F_O–V_O in sapphire (alumina) was studied in PBE0 (remark: F_O–v_O(-2) has rearranged away from the named sites; at or just beyond a band edge in HSE06), where its (2−/3−) defect level above the top of the valence band equals 8.53 eV and its (2−/3−) defect level below the bottom of the conduction band equals 0.32 eV.